Calculated properties

According to SCAN, neutral antisite manganese on the arsenic sublattice (MnAs) (next to 6 Mn and 3 Pd) in MnPdAs (P31m) (27-atom host supercell) has a density of states within about 0.4 eV of the Fermi level of 0.451 states/eV per atom, a spin polarisation near the Fermi level of 1.69 %, a net spin moment of the cell of 39.83 μB and a largest spin moment on one atom of 4.099 μB. According to rev-vdW-DF2, the neutral tellurium self-interstitial (Teᵢ) in PtTe (R3̄m) (28-atom host supercell) has a density of states within about 0.4 eV of the Fermi level of 0.452 states/eV per atom. At the r2SCAN level, a neutral silver vacancy (VAg) in CsCl-type AgY (32-atom host supercell) shows a density of states within about 0.4 eV of the Fermi level of 0.734 states/eV per atom. According to PBE, a neutral silicon vacancy (VSi) (site 1 of 4) in CoNi₃Si₈ (C2/m) (36-atom host supercell) has a density of states within about 0.4 eV of the Fermi level of 0.255 states/eV per atom.